When the reaction Sn-O-H* + ZrCl4 → Sn-O-ZrCl3* + HCl (next cycle's ligand exchange; following O-H* + SnCl4 → O-SnCl3* + HCl and then O-SnCl3* + H2O → O-SnCl2(OH)* + HCl and then O-SnCl2(OH)* + H2O → O-SnCl(OH)2* + HCl and then O-SnCl(OH)2* + H2O → O-Sn(OH)3* + HCl; the grafted Sn is bonded to one O and one OH of the surface) on α-cristobalite SiO2(101) with a single-silanol surface concentration of 4.9 × 10¹⁴ cm⁻² (1.63 nm² supercell) is calculated with transition-state theory on HSE06-D3(BJ)//r2SCAN+rVV10 with a ωB97M-V cluster correction (remark: r2SCAN+rVV10 missed its lab check on barriers; a lower path may exist; the products lie above the transition state; the starting surface has a lower form), the log10(k/s⁻¹) from the adsorbed state at 100 °C is 0.9, the log10(k/s⁻¹) from the adsorbed state at 200 °C is 3.5, the log10(k/s⁻¹) from the adsorbed state at 300 °C is 5.3 and the log10(k/s⁻¹) from the adsorbed state at 400 °C is 6.5.